Computed values

r2SCAN+rVV10 predicts that the (110) surface of Ag1 Ga1 S4 Zn2 (No. 121) has a CBM depth below vacuum (semi-local functional) of 4.17 eV and an ionisation energy I at the semilocal level of 6.22 eV.